Computed values

| Formula | Symmetry | System | Theory | Remark | Result |
|---|---|---|---|---|---|
| non-polar orthorhombic (Pbcn) HfO2 with Ti on 12.5% of the cation sites | - | clamped to the polar phase's (111) plane at +2% biaxial strain, in its own lowest orientation, one quasi-random Hf28Ti4O64 cell | HSE06 on r2SCAN+rVV10 geometries | not checked against measurements | calculated bandgap (counting any defect levels) 5.02 eV |
| anatase TiO2 (I41/amd) with W on 6.25% of the Ti sites (1.8×10²¹ cm⁻³) | - | periodic array of neutral dopants, at the undoped r2SCAN lattice, no spin-orbit coupling | LAK on r2SCAN geometries | the same calculation in HSE06 missed its lab check | calculated host band gap change from the same number of free electrons alone (jellium countercharge, no dopant atoms) 0.173 eV; electron effective mass from the plasma frequency (undoped host in jellium, same n) 1.53 m0; unscreened ħω_p (undoped host, same electron count, jellium background) 1.82 eV |
| niobium disilicide | No. 180 | free-standing 1.2 nm thick (10-10) film, 17 atomic layers, both faces Si-terminated and cut 0.66 Å above the next Si layer, 300 K, current along [1-210] | PBEsol + non-self-consistent spin-orbit coupling on rescaled r2SCAN geometries | not checked against measurements | ballistic conductance per unit width 3.28 G₀/nm; specific ballistic conductance G_b/A 0.212 ×10¹⁵ S/m²; ballistic conductance per unit area normalised by its bulk value 0.589; electrical conductivity normalized to the bulk value for the same constant relaxation time 0.272 |
| monoclinic ZrO2 | P21/c | N on O's site next to Sc on Zr's site, charge -1, spin 1/2, on the O site with 4 Zr at a mean 2.21 Å, about C1 symmetry, nucleus: O with 4 Zr at 2.14 to 2.32 Å, 2.63 Å from the atom with the most spin | PBEsol on HSE06 geometries | this charge is never the stable one | isotropic ¹⁷O HFCC -9.27 MHz; anisotropic ¹⁷O hyperfine coupling constant b (A∥ = a + 2b) -5.46 MHz; ¹⁷O NQCC -0.72 MHz; site spin magnetisation (Voronoi-cell integration) 0.034 electrons |
| a free-standing (101) film of 6 cation layers cut from tetragonal (P42/nmc) Hf0.5Zr0.5O2 | - | indexed on a 3.6 × 3.6 × 5.2 Å cell, Hf and Zr in alternate planes, bare, doped with 1 Mg for Hf and 1 O vacancy per 45 Å² cell, dopants in the second cation layer | r2SCAN on r2SCAN+rVV10 geometries | the same calculation in r2SCAN+rVV10 missed its lab check; the doped film is only metastable; includes the doped film's leaving its phase with the dopants in the middle | segregation energy relative to the film midplane, with E_seg < 0 meaning segregation is favourable -0.071 eV per Mg |
| α-cristobalite SiO₂(101) surface with 4.9 single silanol groups per nm² | - | O atom (in C4H13N2O3Si; bonded to 2 O) of the adsorbed product of the step O-SiH(NMe2)2* + O3 → O-Si(NMe2)2(OOOH)* (earlier: SiH(NMe2)3 binds at O-H and loses NMe2 as HNMe2), coverage 0.61 per nm² | HSE06 ΔSCF on r2SCAN+rVV10 geometries | its lab check passed, but had no case like this; the product may have lower forms; less sure, as electrons probably drifted into a level that the hole pulls down | O 1s BE (vs. E_vac of the adsorbate-free surface, one-point calibration to experiment) 540.95 eV; oxygen 1s core-electron binding energy shift (ΔCEBE) from the same level in the substrate 3.00 eV |
| rutile titania | - | Rh(Ti) defect, net spin 1 μB at charge 0 and 0 μB at charge -1 | r2SCAN + one-dimensional multiphonon theory with HSE06 coupling | depends on the cell's size; the host also self-traps holes; from an extrapolated curve; other routes probably dominate; such values missed their lab check badly, and real capture can be far faster | hole-capture cross section of the -1 charge state at 300 K, direct multiphonon process 5.5e-15 cm² |
| Ti5Si3 | P63/mcm | interstitial S, most stable site, S next to 6 Ti, S taken from S2 gas | RPBE on rescaled r2SCAN geometries | not checked against measurements | dissolution energy neglecting zero-point vibrations -3.15 eV; solution energy including r2SCAN zero-point energy -3.10 eV |
| gas-phase dissociative ionization e⁻ + NbCl5(PMe3) → NbCl4(PMe3) + Cl⁺ + 2 e⁻ | - | - | B2GP-PLYP-D3(BJ)//ωB97X-D3(BJ) | not checked against measurements | thermodynamic threshold energy at 0 K 16.00 eV |
| diamond (carbon) | - | N(C)-S(C) complex, charge 0, spin 1/2, about Cs symmetry, nucleus: C with 4 C at 1.53 to 1.57 Å, 2.89 Å from the atom with the most spin, mean of 2 alike | HSE | this charge is never the stable one | smallest-magnitude principal value of the ¹³C hyperfine tensor 26.6 MHz; middle principal component of the carbon-13 HFC tensor (ordered by magnitude) 27.3 MHz; ¹³C hyperfine principal value A_zz (largest in magnitude) 28.1 MHz; core-polarization contribution to the ¹³C isotropic hyperfine coupling constant 0.72 MHz |
| wurtzite GaN | P63mc | Fe on Ga's site next to Mg on Ga's site, charge -1, spin 5/2, about Cs symmetry, nucleus: Ga with 4 N at 1.91 to 1.96 Å, 3.16 Å from the atom with the most spin, mean of 2 alike | DD-PBE0 on HSE06 geometries | - | e²qQ/h for ⁶⁹Ga -9.48 MHz; site spin magnetisation (Voronoi-cell integration) 0.014 electrons |
| adlayer of C₂H₅ on Al-terminated D023-ZrAl₃(110) | - | 1.47 nm² cell | rev-vdW-DF2 | the surface itself rearranges; may be far too high, as forms that rebuild the surface were set aside | electron work function at a surface coverage of 7.5 nm⁻² 4.32 eV; mean Bader charge per adsorbate at 7.5 per nm² -0.70 e |
| cassiterite (stannic oxide) | - | Ga(Sn)-Hᵢ complex, charge +1, spin 1/2, about C1 symmetry, nucleus: H with 1 O at 0.98 Å, part of the defect, 2.45 Å from the atom with the most spin | r2SCAN on HSE06 geometries | - | isotropic component of the ¹H hyperfine tensor 0.70 MHz; ¹H dipolar hyperfine coupling T (A∥ = a_iso + 2T) 3.73 MHz; site spin magnetisation (Voronoi-cell integration) 0.001 electrons |
| homogeneous gas reaction in which Pt(CH₃)₂(CO)₂ oxidatively adds GeH₄ to afford PtH(GeH₃)(CH₃)₂(CO)₂ | - | - | PW6B95-D3(BJ)//ωB97X-D3(BJ) | the same calculation in ωB97M-V missed its lab check on transition metals' reaction enthalpies | ΔH_r(T = 298 K) 38.3 kJ/mol |
| 4H-silicon carbide | - | Auᵢ defect, 4H polytype, charge +1, on the Si site with 4 C at 1.89 to 1.90 Å, atom: Si with 4 C at 1.83 to 1.95 Å, 1 Au at 2.27 Å and 5 Si at 2.41 to 2.56 Å, part of the defect | r²SCAN | - | ground-state partial charge on silicon from Bader analysis 2.75 e |
| the reaction SiH2Cl2* → SiHCl2* + H* on Co/Si-terminated CoSi(100) precovered with 1.9 (EtCp) per nm² | - | 1.56 nm² cell | harmonic transition-state theory on optB88-vdW//rev-vdW-DF2 | the same calculation in rev-vdW-DF2 missed its lab check on clean surfaces' barriers | log10(k_rev/s⁻¹) at 300 °C, per site at unit coverages 12.8; decadic logarithm of the reactive sticking coefficient at 300 °C in the absence of blocking by the layer 0.0 |